{"compound": "CH3C* → CH3* + C* on Al-terminated γ-TiAl(110)", "method": "rev-vdW-DF2", "remark": "this method missed its lab check", "activation barrier relative to the adsorbed reactant [eV]": 1.35}
{"compound": "reaction RuO(EtCp)* → Ru(EtCp)* + O* on Ru(0001)", "method": "RPBE//rev-vdW-DF2", "activation barrier relative to the adsorbed reactant [eV]": 0.11}
{"compound": "dissociation of adsorbed (CH3)3CNH2 into adsorbed CH3C(CH2)(CH3)NH2 and H on W(110)", "method": "RPBE//rev-vdW-DF2", "activation barrier relative to the adsorbed reactant [eV]": 0.79, "apparent activation energy relative to the gas-phase reactant [eV]": 0.36}
{"compound": "the reaction CH3C(O)CH2O* → CH2C(O)CH2O* + H* on Cu(111)", "method": "r²SCAN+rVV10//rev-vdW-DF2", "remark": "the same calculation in rev-vdW-DF2 missed its lab check", "activation barrier relative to the adsorbed reactant [eV]": 1.14}
{"compound": "conversion of the ring species cyclo[CCCH2CH2CHCHCHCH2]* to cyclo[CCCH2CH2CCHCHCH2]* with release of H* onto Rh(211)", "method": "r²SCAN+rVV10//rev-vdW-DF2", "remark": "the same calculation in rev-vdW-DF2 missed its lab check; the slab's lower magnetic state isn't used", "activation barrier relative to the adsorbed reactant [eV]": 0.84}
{"compound": "the reaction Rh(CH2CHCH)* → Rh* + CH2CHCH* on Al/Rh-terminated RhAl(110)", "method": "RPBE//rev-vdW-DF2", "activation barrier relative to the adsorbed reactant [eV]": 0.90}
{"compound": "SiH2CH3* dissociation to CH3* + SiH2* on NiSi2(111)-Si", "method": "rev-vdW-DF2", "remark": "this method missed its lab check", "activation barrier relative to the adsorbed reactant [eV]": 1.31}
{"compound": "SiCl3(ads) → SiCl2(ads) + Cl(ads) on Si-terminated IrSi(011) (axes b < a < c)", "method": "rev-vdW-DF2", "remark": "this method missed its lab check", "activation barrier relative to the adsorbed reactant [eV]": 0.02}